{"compound": "Ni2Si", "space_group": "Pnma", "system": "interstitial Os", "method": "optB86b-vdW on r2SCAN geometries", "remark": "not checked against measurements; it pushes an atom of Ni off its site", "Os defect formation energy (reference: elemental bulk Os) [eV]": 3.58}
{"compound": "N3 Nb4", "space_group": "No. 139", "system": "substitutional vanadium on the Nb site, most stable of the symmetry-inequivalent sites, chemical-potential limits from the pure elements or the onset of spontaneous vacancies, other compounds neglected", "method": "PBEsol on r2SCAN geometries", "remark": "not checked against measurements", "solution energy of V under Nb-rich conditions, relative to bulk V [eV]": 0.30, "solution energy of V under N-rich conditions, relative to bulk V [eV]": -1.74}
{"compound": "N3 Ta4", "space_group": "No. 139", "system": "C interstitial defect (C_{i}), C at the most stable site, with 6 Ta neighbors, diamond reference", "method": "r2SCAN+rVV10 on rescaled r2SCAN geometries", "remark": "not checked against measurements", "energy of solution ΔE_sol (ZPE not included) [eV]": -0.42}
{"compound": "Zn interstitial in a-Ta75Si25", "system": "atom relaxed after insertion at the largest voids, unweighted mean over sites", "method": "RPBE on r2SCAN geometries", "remark": "not checked against measurements; a learned potential made the glass", "solution energy with respect to elemental bulk Zn [eV]": 1.28}
{"compound": "an extra Sn atom in amorphous HfO2", "system": "charge +3, Fermi level at mid-gap, mean over cells' lowest sites", "method": "HSE06 on r2SCAN geometries", "remark": "not checked against measurements; a learned potential made the glass; the glass settled further in some cells", "incorporation energy relative to an isolated Sn atom [eV]": -1.21}
{"compound": "niobium disilicide (NbSi2)", "space_group": "No. 180", "system": "Ni interstitial defect (Ni_{i})", "method": "r2SCAN", "remark": "not checked against measurements", "Ni defect formation energy (reference: elemental bulk Ni) [eV]": 0.84}
{"compound": "platinum dialuminide (PtAl2)", "space_group": "No. 225", "system": "substitutional Ta on the Al site (TaAl), Δμi ≤ 0 and vacancy E_f ≥ 0 as the only bounds on the rich limits, no limits from other compounds", "method": "optB86b-vdW on r2SCAN geometries", "remark": "not checked against measurements", "solution energy of Ta under Pt-rich conditions, relative to bulk Ta [eV]": 0.20, "solution energy of Ta under Al-rich conditions, relative to bulk Ta [eV]": 1.52}
{"compound": "molybdenum monocarbide (MoC)", "space_group": "No. 187", "system": "Sn interstitial defect (Sn_{i})", "method": "PBEsol on r2SCAN geometries", "remark": "not checked against measurements; it pushes an atom of C off its site", "Sn defect formation energy (reference: elemental bulk Sn) [eV]": 11.17}
{"compound": "MoP", "space_group": "P-6m2", "system": "F trapped at a vacancy of P, F next to 6 Mo and 1 P, including the vacancy's formation, F taken from HF with release of H2, removed P referred to the pure element", "method": "r2SCAN", "remark": "not checked against measurements", "energy of solution ΔE_sol (ZPE not included) [eV]": 3.80, "dissolution energy including zero-point vibrational energy [eV]": 3.73}
{"compound": "ditantalum carbide (Ta2C)", "space_group": "No. 164", "system": "Na interstitial defect (Na_{i})", "method": "r2SCAN", "remark": "not checked against measurements", "Na defect formation energy (reference: elemental bulk Na) [eV]": 8.52}
{"compound": "TiC", "space_group": "Fm-3m", "system": "Cr on Ti's site", "method": "r2SCAN", "remark": "not checked against measurements", "defect formation energy of dissolved Cr, chemical potentials fixed by bulk Cr and bulk Ti [eV]": 2.46}
{"compound": "dipalladium silicide (Pd2Si)", "space_group": "No. 189", "system": "substitutional Hf on the Si site (HfSi), most stable of the symmetry-inequivalent sites, chemical-potential limits from the pure elements or the onset of spontaneous vacancies, other compounds neglected", "method": "RPBE on r2SCAN geometries", "remark": "not checked against measurements", "solution energy of Hf under Pd-rich conditions, relative to bulk Hf [eV]": -1.71, "solution energy of Hf under Si-rich conditions, relative to bulk Hf [eV]": 0.27}
{"compound": "Al", "space_group": "Fm-3m", "system": "He trapped at a vacancy, He next to 12 Al, including the vacancy's formation, He taken from He gas", "method": "RPBE on rescaled r2SCAN geometries", "remark": "not checked against measurements", "energy of solution ΔE_sol (ZPE not included) [eV]": 1.72, "solution energy including r2SCAN zero-point energy [eV]": 1.79}
{"compound": "isolated In atom dissolved in a-SiOₓ of composition x = 1.75", "system": "q = +1 e, Fermi level in mid-gap, arithmetic mean over the global-minimum sites of the cells", "method": "HSE06 on r2SCAN geometries", "remark": "not checked against measurements; the glass is a bond-switching model", "incorporation energy relative to an isolated In atom [eV]": -1.16}
{"compound": "Ru1 Ti1", "space_group": "No. 221", "system": "substitutional Be on the Ti site (BeTi)", "method": "r2SCAN", "remark": "not checked against measurements; may not be converged with the cell's size", "defect formation energy of dissolved Be, chemical potentials fixed by bulk Be and bulk Ti [eV]": 1.06}
{"compound": "amorphous Ga2O3", "system": "one Ne atom, at one cell's lowest site, centred 2.41 Å from the nearest atom of the undisturbed glass, closest contact Ne to O 2.54 Å", "method": "rev-vdW-DF2 on r2SCAN+rVV10 geometries", "remark": "not checked against measurements; a learned potential made the glass", "E_sol (vs. free gas, < 0 if bound) [eV]": 0.32}